[r2SCAN+rVV10] Zn-Hf co-doped wurtzite Al0.75Sc0.25N with 8.33% Zn and 8.33% Hf on the cation sites, zero external stress, random alloy modelled by one Al28Sc12Hf4Zn4N48 SQS, no domain walls: clamped-ion e33 = -0.56 C/m2, internal-strain contribution to the piezoelectric constant e33 = 3.13 C/m2, clamped-ion C33 = 365 GPa
[r2SCAN+rVV10] polar orthorhombic ZrO2 whose cation sites are 6.25% La and 3.12% Ti, with 1.56% of the O sites vacant to compensate, stress-free, one Zr29La2TiO63 SQS, monodomain, 1 = long axis, 3 = polarization direction with fluorite as the nonpolar reference: clamped-ion e33 = 0.61 C/m2, internal-strain contribution to the piezoelectric constant e33 = -2.47 C/m2, clamped-ion C33 = 409 GPa
[r2SCAN+rVV10] polar orthorhombic ZrO2 whose cation sites are 6.25% Y and 3.12% Si, with 1.56% of the O sites vacant to compensate, stress-free, one Zr29Y2SiO63 SQS, monodomain, 1 = long axis, 3 = polarization direction with fluorite as the nonpolar reference (remark: functionals disagree widely): clamped-ion e33 = 0.59 C/m2, internal-strain contribution to the piezoelectric constant e33 = -1.35 C/m2
[r2SCAN+rVV10] Ca-doped polar orthorhombic ZrO2 (Pca2₁) with Ca on 3.12% of cation sites and charge-compensating vacancies on 1.56% of O sites, one Zr31CaO63 quasi-random supercell as a single-domain (111) film, equibiaxial strain of +2%, Voigt axes set with 1 on the long axis and 3 on the polarization vector counted from the fluorite structure: clamped-ion e33 = 0.60 C/m2, internal-strain contribution to the piezoelectric constant e33 = -1.85 C/m2, clamped-ion C33 = 403 GPa
[r2SCAN+rVV10] wurtzite-type GaN with boron substituted on 4.17% of the cation sites, (0001) film, εxx = εyy = +1%, single SQS cell (Ga46B2N48), single ferroelectric domain: clamped-ion e33 = -0.83 C/m2, internal-strain contribution to the piezoelectric constant e33 = 1.69 C/m2, clamped-ion C33 = 462 GPa
[r2SCAN+rVV10] polar o-HfO2 with 6.25% of the cations replaced by Ti, one Hf30Ti2O64 quasi-random supercell as a single-domain (111) film, equibiaxial strain of -2%, Voigt axes set with 1 on the long axis and 3 on the polarization vector counted from the fluorite structure: clamped-ion e33 = 0.64 C/m2, internal-strain contribution to the piezoelectric constant e33 = -2.39 C/m2, clamped-ion C33 = 476 GPa
[r2SCAN+rVV10] wurtzite GaN with Zn on 4.17% of the cation sites and Hf on 4.17% of the cation sites, stress-free, one quasi-random Ga44Zn2Hf2N48 cell, single domain: clamped-ion e33 = -0.89 C/m2, internal-strain contribution to the piezoelectric constant e33 = 1.78 C/m2, clamped-ion C33 = 449 GPa
[r2SCAN+rVV10] polar orthorhombic Hf0.5Zr0.5O2 whose cation sites are 12.5% Y and 6.25% Ge, with 3.12% of the O sites vacant to compensate, stress-free, one Hf13Zr13Y4Ge2O62 SQS, monodomain, 1 = long axis, 3 = polarization direction with fluorite as the nonpolar reference (remark: functionals disagree widely): clamped-ion e33 = 0.50 C/m2, internal-strain contribution to the piezoelectric constant e33 = -1.61 C/m2
[r2SCAN+rVV10] polar orthorhombic (Pca21) ZrO2 with Sc on 6.25% of the cation sites and compensating vacancies on 1.56% of the O sites, (111) film at 0% biaxial strain, one quasi-random Zr30Sc2O63 cell, single domain, axis 1 the long one and 3 along the polarization as counted from fluorite: clamped-ion e33 = 0.62 C/m2, internal-strain contribution to the piezoelectric constant e33 = -1.98 C/m2, clamped-ion C33 = 420 GPa
[r2SCAN+rVV10] wurtzite-type Al0.67Sc0.33N with yttrium substituted on 8.33% of the cation sites, (0001) film, εxx = εyy = +1%, single SQS cell (Al28Sc16Y4N48), single ferroelectric domain: clamped-ion e33 = -0.42 C/m2, internal-strain contribution to the piezoelectric constant e33 = 3.36 C/m2, clamped-ion C33 = 335 GPa
[r2SCAN+rVV10] wurtzite-type AlN with gadolinium substituted on 8.33% of the cation sites, (0001) film, εxx = εyy = -1%, single SQS cell (Al44Gd4N48), single ferroelectric domain: clamped-ion e33 = -0.54 C/m2, internal-strain contribution to the piezoelectric constant e33 = 1.95 C/m2, clamped-ion C33 = 455 GPa
[r2SCAN+rVV10] wurtzite-type GaN with iron substituted on 8.33% of the cation sites, zero external stress, random alloy modelled by one Ga44Fe4N48 SQS, no domain walls: clamped-ion e33 = -0.93 C/m2, internal-strain contribution to the piezoelectric constant e33 = 1.71 C/m2, clamped-ion C33 = 455 GPa
[r2SCAN+rVV10] wurtzite-type Al0.67Sc0.33N with gallium substituted on 25% of the cation sites, zero external stress, random alloy modelled by one Al20Sc16Ga12N48 SQS, no domain walls: clamped-ion e33 = -0.66 C/m2, internal-strain contribution to the piezoelectric constant e33 = 2.87 C/m2, clamped-ion C33 = 364 GPa
[r2SCAN+rVV10] Zn-W co-doped wurtzite GaN with 12.5% Zn and 4.17% W on the cation sites, zero external stress, random alloy modelled by one Ga40Zn6W2N48 SQS, no domain walls: clamped-ion e33 = -0.89 C/m2, internal-strain contribution to the piezoelectric constant e33 = 1.68 C/m2, clamped-ion C33 = 442 GPa
[r2SCAN+rVV10] HfO2:(Sc,F) in the polar Pca2₁ phase, 6.25% cation-site Sc and 3.12% anion-site F, stress-free, one Hf30Sc2O62F2 SQS, monodomain, 1 = long axis, 3 = polarization direction with fluorite as the nonpolar reference: clamped-ion e33 = 0.59 C/m2, internal-strain contribution to the piezoelectric constant e33 = -1.89 C/m2, clamped-ion C33 = 446 GPa
[r2SCAN+rVV10] B-La co-doped wurtzite AlN with 12.5% B and 12.5% La on the cation sites, zero external stress, random alloy modelled by one Al36B6La6N48 SQS, no domain walls: clamped-ion e33 = -0.54 C/m2, internal-strain contribution to the piezoelectric constant e33 = 2.19 C/m2, clamped-ion C33 = 415 GPa